First-principles data

Formula & Method & Formation energy (reference: atom in c-Si) [eV] \\
\hline
Si hopping along Si⁰-Si²⁺-O at a Si(001)/SiO2 interface, model A (entry 38: Si-Si 2.34 Å, Si-O-Si 143°) & HSE06 (VASP, on a learned potential's structure, mesh: 2) & 4.42 \\